Simulation summary

1. HZO (HfZrO4) (P21), Co interstitial (Co_i), ordered alloy: DD-RSH-CAM (remark: this charge state isn't settled) closest cobalt–oxygen distance, charge state -2 1.99 Å, closest cobalt–oxygen distance, charge state -3 1.98 Å
2. zeta-niobium pentoxide, Co atom occupying a Nb lattice site (Co_Nb): DFT (r2SCAN) (remark: this charge state isn't settled) closest cobalt–oxygen distance, charge state +5 1.68 Å, distance of the Co atom from the lattice site, charge +5 1.49 Å, closest cobalt–oxygen distance, charge state +3 1.75 Å, distance of the Co atom from the lattice site, charge +3 1.36 Å, closest cobalt–oxygen distance, charge state -1 1.76 Å, distance of the Co atom from the lattice site, charge -1 0.24 Å